Calculated properties

[PBEsol] w-BN (space group P63mc), +3% uniaxial strain along [11-20]: unit cell dimension a = 2.552 angstrom, length of lattice vector c = 4.197 angstrom, density = 3.425 g/cm3, average nearest-neighbor distance = 1.558 angstrom, shortest B–neighbor distance in the first coordination shell = 1.558 angstrom, maximum first-shell bond length around boron = 1.586 angstrom; vs observed: unstrained BN (wurtzite, P63mc): a = 2.555, c = 4.21 Å (298 K), density = 3.48 g/cm³ (300 K)